[r2SCAN] tetragonal Sr3YZn4 [P4/mmm], (1 1 0)-oriented surface, slab thickness = 5.3 Å (remark: doubtful): density of states within about 0.2 eV of the Fermi level = 0.708 states/eV per atom
[mBEEF] rhombohedral Cl2CoO8 [R-3], 2D form, N = 2 layers: net magnetic moment = 0.27 μB/atom